Formula	Space group	Functional	Remark	Formation energy [eV/atom]
Al1 Ni1 S2	No. 122	hybrid DFT (HSE06)	-	-1.02
Ba2CdSb2	Cmc21	MACE-MPA-0 (machine-learned potential)	-	-0.86
Hf2 Ni2 Zn3	No. 12	vdW-DF-C09	doubtful: it includes the strain energy of another functional's geometry	-0.42
Al2 Ga1 P3	No. 9	DFT (r2SCAN)	-	-0.67